| Formula | Space group | Functional | Result |
|---|---|---|---|
| Ba2PdAuIn4 | Amm2, no. 38 | DFT (r2SCAN) | ħω_p (intraband, unscreened) 3.83 eV; lowest principal unscreened plasma frequency 3.34 eV; energy of the lowest-lying plasmon 9.84 eV; plasmonic quality factor −ε1/ε2 at 633 nm 0.07; solar absorptance of an opaque sample 42 %; VLT (10 nm film) 28 % |
| AgAuI2Cl2 | C2/c | hybrid DFT (HSE06) | calculated Eg 1.50 eV |
| NaEr(SO4)2 | P2_1/m, no. 11 | DFT (r2SCAN) | electron occupation of the 5d subshell per erbium atom 1.2; normalized first moment of the occupied Er 5d projected density of states about the VBM -4.18 eV; electron occupation of the 3p subshell per sulfur atom 1.2; normalized first moment of the occupied S 3p projected density of states about the VBM -6.27 eV; electron occupation of the 2p subshell per oxygen atom 4.9; normalized first moment of the occupied O 2p projected density of states about the VBM -2.95 eV |
| BaAgIn2Ga | I4mm | DFT (r2SCAN) | magnitude of the Ga quadrupole coupling constant 4.55 MHz; Ga NQR frequency ν_NQR (highest line) 2.27 MHz |
| InRh2Te3 | P-3m1, no. 164 | DFT (r2SCAN) | Vzz at the In nucleus -2.73 ×10²¹ V/m²; electric field gradient asymmetry η at the indium nucleus 0.00; magnitude of the In quadrupole coupling constant 50.9 MHz; In NQR frequency ν_NQR (highest line) 8.49 MHz; Vzz at the Te nucleus 7.43 ×10²¹ V/m²; electric field gradient asymmetry η at the tellurium nucleus 0.72 |
| Tl3ScF6 | Fm-3m | DFT (r2SCAN) | average Tl Bader charge 0.89 e; average Sc Bader charge 2.22 e; average F Bader charge -0.82 e |
| Sc5Rh3 | Cmmm | DFT (r2SCAN) | (ρλ)_max (worst transport axis) 38.4 ×10⁻¹⁶ Ω m² |
| Ti3VPt12 | P4/mmm, no. 123 | DFT (r2SCAN) | bare plasma frequency ωpl 2.65 eV; rms Fermi velocity ⟨v_F²⟩^(1/2) 3.31 ×10⁵ m/s; product of electrical resistivity ρ and carrier mean free path λ 27.1 ×10⁻¹⁶ Ω m²; minimum plasma frequency 2.29 eV; maximum Drude plasma frequency 2.81 eV; resistivity × MFP along the best axis 24.5 ×10⁻¹⁶ Ω m² |
| Sr2CaRh3O8 | R3m, no. 160 | DFT (r2SCAN) | net magnetic moment μ 0.00 Bohr magnetons per atom |
| C8H16CuN2O5 | Pmmn, no. 59 | r2SCAN+rVV10 | average electron effective mass 27.00 m_0 |
| La4CoPd3 | Pmm2, no. 25 | DFT (r2SCAN) | relative change in magnetic moment per unit volumetric strain, (dM/M)/(dV/V) 3.03; bulk modulus −V(∂P/∂V) 61.8 GPa |
| VMoP2 | Pmc2_1, no. 26 | DFT (r2SCAN) | average QTAIM atomic volume of V 9.4 Å^3; average QTAIM atomic volume of Mo 13.6 Å^3; average QTAIM atomic volume of P 16.6 Å^3 |
| HfPd2Cu | P4/mmm, no. 123 | DFT (r2SCAN) | (ρλ)_max (worst transport axis) 23.0 ×10⁻¹⁶ Ω m² |
| Ca6P2NBr3 | C2/m, no. 12 | r2SCAN+rVV10 shifted to the HSE06 gap | long-wavelength limit of the optical refractive index n∞ 2.25; high-frequency dielectric constant ε∞ 5.04; 589 nm refractive index 2.41; static electronic birefringence 0.034; birefringence value (Δn) at λ = 589 nm 0.077; direct-transition absorption onset at α = 1 × 10⁴ cm⁻¹ 2.87 eV |
| Li2PaSe3 | Immm, no. 71 | r2SCAN shifted to the HSE06 gap | long-wavelength limit of the optical refractive index n∞ 2.40; high-frequency dielectric constant ε∞ 5.74; 589 nm refractive index 2.57; static electronic birefringence 0.120; birefringence value (Δn) at λ = 589 nm 0.157; direct-transition absorption onset at α = 1 × 10⁴ cm⁻¹ 2.16 eV |
| Cu6Zn2Ga | C2/m, no. 12 | DFT (r2SCAN) | K0 141 GPa |